{"formula": "Sr2NiPd2", "sg": "#71", "xc": "r2SCAN", "atomic volume [Å³/atom]": 22.5}
{"formula": "Ba3PtIn2", "sg": "#15", "xc": "r2SCAN", "N(EF) [per eV per atom]": 0.69}
{"formula": "ScNi4Si", "sg": "Cmmm", "xc": "r2SCAN", "lightness in the CIE L*a*b* color space": 80, "a* (CIELAB colour)": 2, "color parameter b*": 5, "C*": 6}
{"formula": "CdCo4O8", "sg": "#12", "xc": "r2SCAN+U", "splitting between the top valence band and the next same-spin band [eV]": 0.13}
{"formula": "Sc12Co5Ga", "sg": "Immm", "xc": "r2SCAN", "largest sphere-integrated spin magnetic moment [μ_B]": 1.28}
{"formula": "NaMgPSO3·9H2O", "sg": "#4", "xc": "r2SCAN + spin-orbit coupling", "spin-splitting energy ΔE (VB) [meV]": 0.00, "conduction-band spin splitting [meV]": 0.00}
{"formula": "Zr4MnNiAs2", "sg": "#6", "xc": "r2SCAN", "size of the Ni NMR quadrupolar coupling CQ [MHz]": 11.2, "highest Ni NQR frequency [MHz]": 6.09}
{"formula": "RhSb2", "sg": "#58", "xc": "r2SCAN", "elastic stiffness constant C44 [GPa]": 45.3, "elastic stiffness constant C55 [GPa]": 83.1, "elastic stiffness constant C66 [GPa]": 101}
{"formula": "LiCu3MnSe4", "sg": "#215", "xc": "r2SCAN", "bare Drude plasma energy [eV]": 2.02, "lowest plasmon energy [eV]": 1.38, "optical transparency window width ΔE above the plasmon [eV]": 0.15, "solar absorptance at zero transmittance [%]": 69, "visible transmittance T_vis at a film thickness of 10 nm [%]": 75, "mean imaginary dielectric constant ε₂ due to interband transitions at wavelengths of 800 to 2500 nm": 6.9}
{"formula": "ZnO", "sg": "#160", "experiment": "ZnO (wurtzite, P63mc): bulk modulus 139 GPa", "xc": "r2SCAN", "compression modulus [GPa]": 150}
{"formula": "TlZnPO4", "sg": "#4", "xc": "r2SCAN", "number of 6s electrons per thallium atom in filled states": 1.9, "centroid of the occupied Tl 6s PDOS (E_VBM = 0) [eV]": -2.43, "number of 6p electrons per thallium atom in filled states": 0.5, "centroid of the occupied Tl 6p PDOS (E_VBM = 0) [eV]": -3.17, "number of 3d electrons per zinc atom in filled states": 9.9, "centroid of the occupied Zn 3d PDOS (E_VBM = 0) [eV]": -4.15}
{"formula": "CuH10C10P2O2I", "sg": "C2", "xc": "r2SCAN+rVV10", "avg. Bader charge (Cu) [e]": 0.35, "avg. Bader charge (H) [e]": 0.18, "avg. Bader charge (C) [e]": -0.20, "avg. Bader charge (P) [e]": 1.38, "avg. Bader charge (O) [e]": -1.17, "avg. Bader charge (I) [e]": -0.50}
{"formula": "NiPd4Au", "sg": "Pmmm", "xc": "r2SCAN", "real part of the dielectric constant at a wavelength of 633 nm": -12, "imaginary part of the dielectric function at 633 nm": 20}
{"formula": "Nd3Si2O8Cl", "sg": "#62", "xc": "r2SCAN shifted to the HSE06 gap", "real part of the refractive index for E ∥ a at 589 nm": 1.82, "real part of the refractive index for E ∥ b at 589 nm": 1.83, "RI at 589 nm (along c)": 1.84}
{"formula": "Pd12InBi3", "sg": "#123", "xc": "r2SCAN", "number of 6s electrons per bismuth atom in filled states": 1.7, "occupied Bi 6s band center relative to the Fermi level [eV]": -11.53, "number of 6p electrons per bismuth atom in filled states": 2.9, "occupied Bi 6p band center relative to the Fermi level [eV]": -4.79}
{"formula": "Sc2ZrRh3", "sg": "P4/mmm", "xc": "r2SCAN", "position of the reflectivity dip [nm]": 440, "dip reflectance [%]": 32}
{"formula": "CuAg8In2", "sg": "#12", "xc": "r2SCAN", "mean imaginary dielectric constant ε₂ due to interband transitions at wavelengths of 800 to 2500 nm": 31}
{"formula": "RbNaCoBr4", "sg": "#11", "xc": "r2SCAN+U+rVV10", "CBM effective mass [m_e]": 44.00}
{"formula": "Ca2GaSn2", "sg": "C2/m", "xc": "r2SCAN", "ρλ along the worst axis [×10⁻¹⁶ Ω m²]": 40.1}
{"formula": "HfZr5N5", "sg": "#12", "xc": "r2SCAN", "Fermi-level DOS projected onto Hf 5d orbitals (per eV per Hf atom)": 0.26, "Fermi-level DOS projected onto Zr 4d orbitals (per eV per Zr atom)": 0.68, "Fermi-level DOS projected onto N 2p orbitals (per eV per N atom)": 0.10}
{"formula": "Ba4PAt3", "sg": "#65", "xc": "r2SCAN+rVV10", "lightness in the CIE L*a*b* color space": 42, "a* (CIELAB colour)": -11, "color parameter b*": -7, "C*": 13}
{"formula": "Fr2RbNbTe4", "sg": "#121", "xc": "HSE06", "calculated bandgap [eV]": 1.88}
{"formula": "SrPdAuGa2", "sg": "#119", "xc": "r2SCAN", "lightness in the CIE L*a*b* color space": 87, "a* (CIELAB colour)": -4, "color parameter b*": 13, "C*": 13}
{"formula": "Y2MgPd4Ge3", "sg": "#115", "xc": "r2SCAN", "450 nm reflectance [%]": 38, "550 nm reflectance [%]": 48, "633 nm reflectance [%]": 53, "650 nm reflectance [%]": 54}
{"formula": "Y3GeS2", "sg": "#164", "xc": "r2SCAN", "Fermi-level DOS projected onto Y 4d orbitals (per eV per Y atom)": 0.43, "Fermi-level DOS projected onto Ge 4s orbitals (per eV per Ge atom)": 0.004, "Fermi-level DOS projected onto Ge 4p orbitals (per eV per Ge atom)": 0.18, "Fermi-level DOS projected onto S 3p orbitals (per eV per S atom)": 0.069}
{"formula": "CsMnSbSe3", "sg": "Cmc21", "xc": "r2SCAN+rVV10", "number of 5p electrons per cesium atom in filled states": 6.0, "centroid of the occupied Cs 5p PDOS (E_VBM = 0) [eV]": -8.66, "number of 3d electrons per manganese atom in filled states": 5.3, "centroid of the occupied Mn 3d PDOS (E_VBM = 0) [eV]": -2.96, "number of 5s electrons per antimony atom in filled states": 1.9, "centroid of the occupied Sb 5s PDOS (E_VBM = 0) [eV]": -8.39}
{"formula": "C2H2F5N3S", "sg": "#14", "xc": "r2SCAN+rVV10", "dNN(H–N) [Å]": 1.02, "dNN(C–H) [Å]": 1.07, "first-neighbor distance r(N–N) [Å]": 1.30, "dNN(C–N) [Å]": 1.34, "dNN(S–F) [Å]": 1.59}
{"formula": "Cs2Hg3Se4", "sg": "Ibam", "xc": "r2SCAN+rVV10", "average atomic basin volume of cesium from Bader analysis [Å3]": 37.0, "average atomic basin volume of mercury from Bader analysis [Å3]": 26.6, "average atomic basin volume of selenium from Bader analysis [Å3]": 33.8}
{"formula": "ordered Na0.5Li0.5CeS2", "sg": "#74", "xc": "r2SCAN", "avg. Bader charge (Na) [e]": 0.87, "avg. Bader charge (Li) [e]": 0.92, "avg. Bader charge (Ce) [e]": 1.87, "avg. Bader charge (S) [e]": -1.38}
{"formula": "Rb2NiBr6", "sg": "Fm-3m", "xc": "r2SCAN+U+rVV10", "EFG Vzz (Rb) [×10²¹ V/m²]": 0.00, "EFG Vzz (Ni) [×10²¹ V/m²]": 0.00, "EFG Vzz (Br) [×10²¹ V/m²]": 42.1, "η of the EFG at Br": 0.00, "size of the Br NMR quadrupolar coupling CQ [MHz]": 314, "highest Br NQR frequency [MHz]": 157}
{"formula": "Ni2ZnIn", "sg": "#225", "xc": "r2SCAN", "remark": "metallic, and in good metals electrons carry most of the heat", "ratio of bulk to shear moduli (K/G)": 4.59, "compressional wave velocity [km s⁻¹]": 4.59, "transverse acoustic velocity [km s⁻¹]": 1.88, "mean sound speed [km s⁻¹]": 2.13, "Debye temperature θD [K]": 267, "amorphous limit of the lattice thermal conductivity [W/(m·K)]": 0.82}
{"formula": "BaAu4Sn", "sg": "#12", "xc": "r2SCAN", "avg. Bader charge (Ba) [e]": 1.39, "avg. Bader charge (Au) [e]": -0.48, "avg. Bader charge (Sn) [e]": 0.53}